Calculated properties

Tl2PbGe2S6 (space group No. 15)
functional: r2SCAN+rVV10
mean Bader charge (Tl): 0.67 e
mean Bader charge (Pb): 1.11 e
mean Bader charge (Ge): 1.41 e
mean Bader charge (S): -0.88 e

K2PbBr4 (space group Cmmm)
functional: r2SCAN+rVV10
nearest neighbours (Pb–Br): 3.03 Å
nearest neighbours (K–Br): 3.25 Å

Cu2GeTe2S (space group No. 44)
functional: DFT (r2SCAN)
electrons per atom (filled shells, Cu 3d): 9.7
band centre from the Fermi level (filled shells, Cu 3d): -2.55 eV
electrons per atom (filled shells, Ge 4s): 1.5
band centre from the Fermi level (filled shells, Ge 4s): -9.02 eV
electrons per atom (filled shells, Ge 4p): 2.2
electrons per atom (filled shells, Te 5s): 1.8

NaCuNpSe3 (space group No. 63)
functional: DFT (r2SCAN)
electrons per atom (filled shells, Cu 3d): 9.7
band centre from the valence band top (filled shells, Cu 3d): -1.88 eV
electrons per atom (filled shells, Np 6d): 2.4
electrons per atom (filled shells, Np 5f): 4.0
band centre from the valence band top (filled shells, Np 5f): -0.80 eV
electrons per atom (filled shells, Se 4p): 4.6

ScZrMo2C3 (space group No. 8)
functional: DFT (r2SCAN)
interband ε2 (3 eV): 13
interband ε2 (5 eV): 9.8

CsIF8 (space group No. 129)
functional: DFT (r2SCAN)
electron density of states mass: 1.3 m_e
effective density of conduction states at 300 K: 3.7e+19 per cm³
distance to the next conduction band: 0.41 eV
hole density of states mass: 40 m_e
effective density of valence states at 300 K: 6.4e+21 per cm³
distance to the next valence band: 0.00 eV

Sc6AgAu5 (space group No. 65)
functional: DFT (r2SCAN)
field gradient Vzz (Ag): 2.50 ×10²¹ V/m²
field gradient's asymmetry (Ag): 0.53

BiInSeS2 (space group No. 11)
functional: r2SCAN+rVV10
gap slope with pressure: -53.3 meV/GPa
theoretical gap slope with log volume: 1.83 eV
theoretical least direct gap slope with log volume: 2.25 eV
hydrostatic bulk modulus: 34.3 GPa

Y2PdPt3Al4 (space group No. 115)
functional: DFT (r2SCAN)
reflectance (450 nm): 51 %
reflectance (550 nm): 59 %
reflectance (633 nm): 63 %
reflectance (650 nm): 63 %

Sr2Zn5Sn3 (space group P4mm)
functional: DFT (r2SCAN)
states at the Fermi level per eV per atom of its element (Sr 4d): 0.30
states at the Fermi level per eV per atom of its element (Zn 3d): 0.008
states at the Fermi level per eV per atom of its element (Sn 5s): 0.021
states at the Fermi level per eV per atom of its element (Sn 5p): 0.35

Cs3ZnBr5 (space group No. 140)
functional: r2SCAN+rVV10
electron effective mass: 0.42 electron masses

LaWON2 (space group P21/c)
functional: DFT (r2SCAN)
mean Bader charge (La): 2.03 e
mean Bader charge (W): 2.45 e
mean Bader charge (O): -1.36 e
mean Bader charge (N): -1.56 e

NbRhPdCu (space group No. 119)
functional: DFT (r2SCAN)
shear modulus: 81.8 GPa
Young's modulus: 218 GPa
Poisson ratio: 0.34
density: 10.6 g/cm³
hydrostatic bulk modulus: 221 GPa
universal anisotropy index: 1.1

Tb5Tl3 (space group No. 140)
functional: DFT (r2SCAN)
plasma frequency: 1.30 eV
rms Fermi velocity: 1.85 ×10⁵ m/s
resistivity times mean free path: 59.6 ×10⁻¹⁶ Ω m²
lowest plasma frequency: 1.25 eV
highest plasma frequency: 1.40 eV
resistivity times mean free path along best axis: 51.9 ×10⁻¹⁶ Ω m²

Ca8Zn2Sn (space group Imm2)
functional: DFT (r2SCAN)
electrons per atom (filled shells, Zn 3d): 10
band centre from the Fermi level (filled shells, Zn 3d): -6.90 eV
electrons per atom (filled shells, Sn 5s): 1.8
band centre from the Fermi level (filled shells, Sn 5s): -7.33 eV
electrons per atom (filled shells, Sn 5p): 4.5
band centre from the Fermi level (filled shells, Sn 5p): -1.91 eV

LiV2O2(BO3) (space group No. 14)
functional: r2SCAN+U
formation energy: -2.57 eV per atom